Calculated properties

| Compound | System | Functional | Remark | Projectile depth in the 45.1 fs snapshot [angstrom] | Projectile depth in the 86.9 fs snapshot [angstrom] | Projectile depth in the 137.7 fs snapshot [angstrom] | Projectile depth in the 173.8 fs snapshot [angstrom] | Projectile depth in the 189.9 fs snapshot [angstrom] | Projectile depth in the 221.6 fs snapshot [angstrom] |
|---|---|---|---|---|---|---|---|---|---|
| amorphous Al2O3 with no surface termination | one impact of a neutral 25 eV Ar atom, incident along the normal, aimed at a point 0.1 Å from the middle of the widest gap between the top atoms, on a line that passes 0.60 Å from O 1.6 Å below the top and 1.78 Å from Al 1.7 Å below the top, slab at 0 K, depths below the host's highest atom, negative above it | r²SCAN molecular dynamics | one trajectory, not a mean; a learned potential made the glass | 1.38 | 1.66 | 0.73 | -0.48 | -1.10 | -2.32 |